Simulation summary

[rVV10] Hf2SnS5Te [P3m1, #156]: density of states within about 0.4 eV of the Fermi level = 0.156 states/eV per atom
[vdW-DF-cx] NiAgS4 (nickel silver sulfide) [P2/c, #13], neutral antisite Ni on the Ag sublattice, 24 atoms/cell: density of states within about 0.4 eV of the Fermi level = 0.500 states/eV per atom